Computed values

[MACE-MPA-0+D3(BJ) (machine-learned potential)] 2H-CuInO2, neutral indium vacancy, vs. pure elements, 32 atoms/cell: defect formation energy = 5.4 eV
[DFT (LDA)] ordered Sn0.5Si0.25Ge0.25O2 [Immm], neutral oxygen vacancy (next to 1 Ge, 1 Si and 1 Sn), vs. pure elements, 24 atoms/cell (remark: doubtful: it includes the strain energy of another functional's geometry): defect formation energy = 4.1 eV
[DFT-PBEsol] Ru [Fm-3m], neutral Ru interstitial, 27-atom cell, from the pure elements: defect formation energy = 7.9 eV
[DFT-PBEsol] alpha-Si3N4 [P31c], neutral silicon vacancy (site 2 of 2), silicon-rich, 28 atoms/cell: defect formation energy = 12.0 eV
[MACE-MPA-0 (machine-learned potential)] MoSTe [P-3m1], neutral molybdenum on the tellurium site, biaxially strained by +3% in the (0001) plane (ordered-cell indices), supercell of 24 atoms, chemical potentials of the pure elements (remark: doubtful: it includes the strain energy of another functional's geometry): defect formation energy = 3.1 eV
[DFT-r2SCAN] Mo3Re [P4/mmm], neutral molybdenum vacancy (next to 4 Mo and 4 Re), rhenium-rich, 32 atoms/cell: defect formation energy = 2.4 eV
[MACE-MPA-0 (machine-learned potential)] B2 TiRu [Pm-3m], neutral O interstitial, 32-atom cell, Ru-rich: defect formation energy = -1.2 eV
[PBE+D3] ordered Sn0.75Ge0.25O2 [Immm], neutral tin vacancy (site 1 of 2), vs. pure elements, 24 atoms/cell (remark: doubtful: it includes the strain energy of another functional's geometry): defect formation energy = 10.9 eV
[r²SCAN+D3(BJ)] AgAl5S8 [F-43m], neutral sulfur vacancy (next to 4 Al), vs. pure elements, 28 atoms/cell (remark: doubtful: it includes the strain energy of another functional's geometry): defect formation energy = 4.3 eV
[DFT-r2SCAN] CdZnSSe [Pmm2], neutral Cd interstitial, 32-atom cell, from the pure elements (remark: doubtful: it includes the strain energy of another functional's geometry): defect formation energy = 2.8 eV
[DFT-PBEsol] Fe3Co2Ni [P4/mmm], neutral cobalt on the nickel site, vs. pure elements, 24 atoms/cell: defect formation energy = -0.2 eV
[DFT-PBE] A15 Nb3Ge, neutral germanium vacancy, germanium-rich, 32 atoms/cell: defect formation energy = 4.4 eV
[DFT (LDA)] Ga2AlN2As [P3m1], neutral aluminum on the gallium site (4-fold site), vs. pure elements, 24 atoms/cell (remark: doubtful: it includes the strain energy of another functional's geometry): defect formation energy = -0.8 eV
[DFT-PBE] Hf3Ge3N8 [R3], neutral nitrogen vacancy (next to 1 Ge and 2 Hf), vs. pure elements, 28 atoms/cell (remark: doubtful: it includes the strain energy of another functional's geometry): defect formation energy = 2.4 eV
[PBEsol+D3(BJ)] Al2PAs [P3m1], neutral As-on-Al antisite (next to 1 As and 3 P), 32-atom cell, from the pure elements: defect formation energy = 2.3 eV
[DFT-r2SCAN] Hf3Si3N8 [R3], neutral nitrogen vacancy (next to 3 Si), vs. pure elements, 28 atoms/cell (remark: doubtful: it includes the strain energy of another functional's geometry): defect formation energy = 5.1 eV